HfO2 (hafnium oxide) (space group Pca21, No. 29), (C_O + Si_Hf) complex, charge +1, spin 1/2, on the O site with 4 Hf at a mean 2.18 Å, about C1 symmetry, nucleus: Hf with 7 O at 2.01 to 2.36 Å, 3.23 Å from the atom with the most spin / HSE (remark: the electron may be partly the host's own; the isotropic part lacks core polarization) / A_iso(¹⁷⁷Hf) 13.5 MHz / dipolar ¹⁷⁷Hf hyperfine coupling constant T (A∥ = a_iso + 2T) 1.75 MHz
initially bare CoSi2(111), ending in a Si-Co-Si trilayer, after adsorbing 0.9 Cl per nm², 1.10 nm² cell / r2SCAN+rVV10 (remark: from a provisional projection) / avg. ICOHP (Co–Si back bonds, intact), before modification, surface Co binding 1 added Cl -2.06 eV / mean ICOHP per intact Co–Si back bond in the modified surface, surface Co carrying 1 added Cl -1.79 eV
unmodified molybdenum (110), ordered monolayer of the carboxylic acid C13H10O2 (R-COOH → RCOO* + ½ H2, R = biphenyl-4-yl) / optB88-vdW on rev-vdW-DF2 geometries (remark: not checked against measurements; a small difference, which magnifies errors; at one density or more, a carboxylate has bent over, and binds through its carbon too) / reaction energy per additional molecule as coverage goes from 3.58 to 4.09 nm⁻² (negative if favourable) -2.7 eV
In2O3 in the Ia-3 structure with 1.56% substitution of In by Zr (4.8×10²⁰ cm⁻³), ordered neutral dopants, site CN = 6 (O neighbors), undoped-host lattice (r2SCAN), site sym. 2, w/o SOC / TASK on r2SCAN geometries (remark: not checked against measurements; another form is close in energy, and other methods may prefer it) / E_F − E_C 0.744 eV
wurtzite GaN with Ca on 16.7% of the cation sites and Si on 16.7% of the cation sites, (0001) film at -2% biaxial strain, one quasi-random Ga32Ca8Si8N48 cell, uniform polarization reversal through the layered hexagonal structure / DFT-LDA (remark: not checked against measurements) / polarization switching barrier 535.4 meV per formula unit / energy of the polarization-reversed state with respect to the starting state, for a fixed dopant arrangement -5.8 meV per formula unit / c-axis spontaneous polarization, half the polarization change on switching 138.5 μC/cm2
decomposition of adsorbed RuH2(PF3) to adsorbed RuH2 and adsorbed PF3 on Al/Ru-terminated RuAl(110) / rev-vdW-DF2 (remark: this method missed its lab check; a ligand is bound by another atom than usual; the saddle has no imaginary mode on a rigid slab) / forward barrier E_a,fwd, referenced to the adsorbed reactant 0.12 eV
V2N (space group P-31m), Be migration by the vacancy mechanism, on V's site, paired with a vacancy of V / RPBE on r2SCAN geometries (remark: the same calculation in r2SCAN missed its lab check; a structure wasn't relaxed in its final electronic state) / extrinsic diffusion activation energy (fixed vacancy concentration) 2.12 eV
the reaction HCO* → CH* + O* on Rh(100) / rev-vdW-DF2 / length of the breaking C-O bond in the transition state 2.04 angstrom / magnitude of the imaginary frequency at the transition state in the rigid-slab approximation 391 cm⁻¹ / net QTAIM charge on the adsorbate in the transition state -0.78 e / ZPE difference between transition state and initial state -0.05 eV
the second intermediate in the aqueous cleavage of the Si-N bond of SiF3-NHSiH3 (a cluster model of silicon nitride) by H3PO4, 6 further explicit waters, etchant at 1 mol/L, associative path; at this point: adduct / B3LYP-D4/C-PCM / d(Si–N) for the bond to the leaving group 1.935 angstrom / new-bond length d(Si–O) 1.643 angstrom / new bond–leaving group bond angle 94 deg
initially clean Cu(100) after adsorption of 15.8 F atoms per nm², reaction 1/2 F2(g) → F(surface), 1.01 nm² surface cell / rev-vdW-DF2//r2SCAN+rVV10 (remark: r2SCAN+rVV10 missed its lab check; a rebuilt layer, which a real surface needn't reach) / mean reaction energy between zero coverage and this coverage -2.62 eV / average reaction energy from 11.8 per nm² to this coverage -2.25 eV
rutile TiO2 (space group P42/mnm, No. 136), Au_Ti, net magnetization 0 μB (q = -1), 1 μB (q = -2) / DD-r2SCAN (remark: depends on the cell's size; a lower state was found; such values missed their lab check) / E(q = -1, R_eq of q = -2) − E(q = -1, R_eq of q = -1) 1.07 eV / Huang–Rhys factor in charge state -1, starting from the geometry of charge state -2 19 / energy of the effective phonon mode at charge -1, 1D configuration coordinate for the -1/-2 transition 49 meV / E(q = -2, R_eq of q = -1) − E(q = -2, R_eq of q = -2) 0.95 eV / Huang–Rhys factor in charge state -2, starting from the geometry of charge state -1 19 / energy of the effective phonon mode at charge -2, 1D configuration coordinate for the -1/-2 transition 43 meV
amorphous Ga-Zn-O with Ga:Zn = 5:1, O atom (bonded to 2 Ga and 1 Zn; 3.24 Å from the defect) at interstitial H (charge -1; as H on metal; nearest metals Ga at 1.5 Å, Ga at 2.5 Å, Ga at 2.8 Å, Ga at 2.9 Å and Ga at 2.9 Å) / HSE06 on r2SCAN geometries (remark: such values missed their lab check; a learned potential made the glass; usually not the lowest form at this charge; includes a lasting rearrangement of the glass) / C_Q(¹⁷O) 3.83 MHz
BAs (F-43m) with Mg replacing 1.56% of the B atoms (5.7×10²⁰ cm⁻³), periodic dopants in charge state q = 0, undoped lattice parameters from r2SCAN, w/o SOC / r²SCAN (remark: the same calculation in HSE06 missed its lab check; the mass is rough, as the band is strongly mixed) / optical (conductivity) effective mass of holes 0.410 m_e / unscreened free-carrier plasma energy 1.39 eV
an N vacancy near the interface of SiO2 on the polar faces of Al0.25Ga0.75N, 5.9 Å into the Al0.25Ga0.75N from interface 2, the N face, (000-1), of Al0.25Ga0.75N against SiO2, total charge +2, reaction: H in the N vacancy → the vacancy + H on a nearby anion / r2SCAN + harmonic transition-state theory (remark: one path at one site in one model; the products have a lower arrangement; only H's modes are counted; no tunnelling; not checked against measurements) / ratio of reverse rate constants for H and D, k_r(H)/k_r(D), at 125 °C 3.9 / ratio of reverse rate constants for H and D, k_r(H)/k_r(D), at 400 °C 2.3
the reaction HCOOH* → CHOH* + O* on Ru(10-15) precovered with 1.8 acac per nm², 1.69 nm² cell, acac: acetylacetonate / harmonic transition-state theory on optB88-vdW//rev-vdW-DF2 (remark: the same calculation in rev-vdW-DF2 missed its lab check on clean surfaces' barriers; the barrier may be far too high, as the path may not begin at the reactant's lowest pose; the barrier may be too low, as DFT didn't follow the whole path) / log10 of the forward rate constant in s⁻¹ at 200 °C 4.3 / log10 of the forward rate constant in s⁻¹ at 300 °C 5.7 / log10 of the forward rate constant in s⁻¹ at 400 °C 6.8 / log10 of the site-normalized backward rate constant in s⁻¹ at unit coverages, 300 °C -0.5
the gas-phase dissociative electron attachment e⁻ + Hf(vinyl)(NMe2)3 → Hf(NMe2)3 + C2H3⁻ / r2SCAN-D4//ωB97X-D3(BJ) (remark: not checked against measurements) / thermodynamic threshold energy at 0 K 3.17 eV